According to LDA, the (110) surface of TlI (space group Fm-3m) (12.6 Å film) (remark: doubtful: it includes the strain energy of another functional's geometry) has a surface energy of 0.28 J/m².
According to PW91, a (001)-oriented cubic ScB₁₂ surface (7.4-Å-thick slab) has a work function of 5.26 eV.